The recoil ejection of SiF from the surface of fluorine-terminated silicon (100) in the 2×1 reconstruction (one F at each end of every dimer) (kick 25° from the outward normal at a random open azimuth to the group SiF as a whole, which has 3 Si-Si bonds to the surface and whose Si lies 1.51 Å below the highest atom, 1.18 nm² cell at 0 K, one trajectory after a recoil of 8.762 eV) was studied in r2SCAN molecular dynamics, where its local moment μ(SiF) (within atomic spheres, t = 10.4 fs) equals 0.00 μ_B, its local moment μ(SiF) (within atomic spheres, t = 20.09 fs) equals 0.00 μ_B, its local moment μ(SiF) (within atomic spheres, t = 33.67 fs) equals 0.00 μ_B, its local moment μ(SiF) (within atomic spheres, t = 52.88 fs) equals 0.00 μ_B, its local moment μ(SiF) (within atomic spheres, t = 70.94 fs) equals 0.00 μ_B and its local moment μ(SiF) (within atomic spheres, t = 95.08 fs) equals 0.00 μ_B.